Relaxed structures from a DFT study of F on O's site next to Ga on Al's site in Al2O3 (C2/m)

They can include metastable forms and reference structures, such as a clean host or a free molecule. Learned potentials proposed many of the starting structures, and made any amorphous part.

A periodic cell (Al75FGaO113, charge -1), relaxed in r2SCAN:
190
Lattice="1.3651 11.64 -5.4524 -10.4439 5.82 -5.4524 3.1743 7.275 10.9047" pbc="T T T"
Al -8.423 14.546 -9.291
Al -8.414 17.454 -9.29
O -8.023 11.642 -7.566
O -8.025 14.546 -7.585
O -8.011 17.459 -7.586
Al -5.208 13.086 -7.079
Al -5.202 15.998 -7.06
O -4.267 11.637 -6.776
O -4.266 14.538 -6.805
Al -2.43 14.542 -6.471
Al -8.328 10.188 -6.437
Al -8.328 13.099 -6.437
Al -8.321 16.005 -6.449
O -6.495 10.186 -5.819
O -0.592 11.635 -5.819
O -6.492 13.094 -5.822
O -6.506 15.992 -5.831
O -6.504 18.912 -5.824
O -2.562 15.909 -5.179
O -8.482 8.726 -5.081
O -2.587 10.187 -5.092
O -8.491 11.64 -5.079
O -2.578 13.079 -5.091
O -8.481 14.548 -5.09
Al -6.653 5.815 -4.454
Al -6.65 8.729 -4.455
Al -0.756 10.181 -4.462
Al -6.648 11.646 -4.46
Al -0.755 13.073 -4.459
Al -6.623 14.566 -4.453
Al -6.67 17.46 -4.443
Al -6.627 20.348 -4.446
O -4.892 17.457 -4.171
O -4.81 8.736 -4.131
O 1.087 10.183 -4.128
O -4.81 11.658 -4.133
O 1.09 13.089 -4.124
O -4.785 14.597 -4.136
Al -3.874 7.277 -3.854
Al -3.879 10.2 -3.847
Al -3.878 13.128 -3.839
Al -3.807 16.085 -3.814
F -2.621 17.458 -3.491
O -6.968 4.363 -3.319
O -6.964 7.271 -3.321
O -1.066 8.732 -3.325
O -6.967 10.189 -3.329
O -1.066 11.631 -3.319
O -6.96 13.098 -3.33
O -1.071 14.545 -3.324
O -6.993 15.996 -3.313
O -6.989 18.916 -3.304
O -6.956 21.816 -3.321
O -3.438 4.371 -2.157
O -3.439 7.267 -2.159
O -9.344 8.721 -2.134
O -3.474 10.186 -2.14
O -3.491 13.079 -2.126
O -3.611 15.924 -2.058
O -3.612 18.991 -2.058
Al -0.671 5.822 -1.605
Al -6.572 7.27 -1.606
Al -0.644 8.743 -1.627
Al -6.578 10.178 -1.619
Al -0.662 11.649 -1.611
Al -6.593 13.077 -1.615
Al -0.668 14.571 -1.599
Al -6.558 15.996 -1.611
Al -6.552 18.921 -1.605
Al -6.586 21.841 -1.612
O -5.634 8.729 -1.355
O 0.266 4.371 -1.312
O -5.62 5.816 -1.341
O 0.264 7.275 -1.317
O 0.283 10.197 -1.328
O -5.642 11.629 -1.327
O 0.275 13.101 -1.333
O -5.676 14.516 -1.287
O 0.328 15.953 -1.276
O -5.65 17.456 -1.289
O -5.672 20.401 -1.279
Al -3.791 5.819 -1.015
Al -3.796 8.734 -1.019
Al -3.799 11.635 -0.996
Al 2.118 13.1 -0.994
Al -3.832 14.523 -0.963
Al -3.783 17.457 -0.989
Al -3.827 20.393 -0.964
O -1.928 2.881 -0.378
O -1.928 8.759 -0.38
O -7.855 10.177 -0.362
O -1.954 11.642 -0.365
O -7.869 13.081 -0.356
O -1.967 14.533 -0.361
O -1.986 17.459 -0.375
O -1.953 5.82 -0.292
O -3.926 7.368 0.274
O -3.944 10.197 0.361
O 1.954 11.636 0.364
O -3.956 13.082 0.374
O 1.976 14.535 0.376
O -3.961 15.985 0.407
O -3.963 18.932 0.408
O -3.955 21.839 0.374
Al -2.088 4.283 0.934
Al -2.084 7.36 0.933
Al -2.114 10.211 0.993
Al -8.02 11.631 1.001
Al -2.113 13.111 0.996
Al -2.114 16.026 0.958
Al -2.116 18.892 0.956
O -0.263 4.348 1.311
O -0.26 7.293 1.313
O -6.15 8.679 1.318
O -0.269 10.186 1.329
O -6.177 11.621 1.326
O -0.269 13.096 1.322
O -6.185 14.541 1.347
O -0.279 15.996 1.335
O -0.281 18.921 1.333
O -6.192 20.368 1.346
O -6.188 17.459 1.352
Al 0.678 2.896 1.624
Al 0.656 5.819 1.618
Al -5.173 7.19 1.638
Al 0.689 8.743 1.624
Al -5.245 10.15 1.612
Al 0.667 11.644 1.615
Al -5.249 13.08 1.617
Al 0.672 14.553 1.606
Al -5.247 16.001 1.628
Al 0.646 17.459 1.585
Al -5.246 18.913 1.632
O -2.434 8.736 2.127
O -2.424 11.65 2.134
O -2.427 14.553 2.13
O -2.429 17.459 2.134
O -2.431 20.365 2.124
O 1.074 5.817 3.318
O 1.099 8.734 3.325
O -4.855 10.197 3.325
O 1.065 11.64 3.321
O -4.838 13.096 3.323
O 1.066 14.551 3.318
O -4.851 16.008 3.336
O 1.06 17.46 3.305
O 1.071 20.366 3.313
Ga -1.976 5.819 3.449
Al -2.026 11.637 3.842
Al -2.026 14.55 3.831
Al -2.029 17.457 3.832
Al -2.032 8.712 3.851
O -1.091 10.182 4.122
O -7.001 11.647 4.135
O -1.089 13.095 4.129
O -6.986 14.544 4.134
O -1.093 16.004 4.135
O -1.04 7.326 4.177
Al 0.746 16.008 4.444
Al 0.745 18.912 4.448
Al 0.757 4.357 4.47
Al 0.751 7.272 4.467
Al 0.755 10.181 4.457
Al -5.155 11.642 4.453
Al 0.756 13.096 4.451
Al -5.147 14.548 4.46
O -3.332 8.748 5.088
O 2.586 10.188 5.094
O -3.322 11.644 5.087
O 2.582 13.099 5.095
O -3.318 14.55 5.085
O 2.569 16.018 5.088
O 0.606 5.813 5.83
O 0.606 8.743 5.831
O 0.596 11.643 5.812
O -5.312 13.097 5.821
O 0.593 14.551 5.811
Al 2.426 8.729 6.449
Al -3.479 10.175 6.45
Al 2.427 11.638 6.445
Al 2.42 14.546 6.447
O -1.635 10.189 6.773
O -1.638 13.096 6.769
Al -0.703 8.727 7.056
Al -0.696 11.642 7.052
O 2.114 7.273 7.589
O 2.115 10.184 7.586
O 2.102 13.094 7.594
Al 2.511 7.278 9.293
Al 2.532 10.178 9.281
